DFT results

compound; symmetry; case; method; ⁶⁹Ga nuclear quadrupole coupling eQV_zz/h [MHz]; atomic spin population (Voronoi partitioning) [electrons]
wurtzite GaN; P6_3mc; manganese-fluorine pair (Mn_Ga–F_N), charge +2, spin 2, about Cs symmetry, nucleus: Ga with 4 N at 1.93 to 1.98 Å, 3.13 Å from the atom with the most spin, mean of 2 alike; r2SCAN on HSE06 geometries; 13.0; 0.003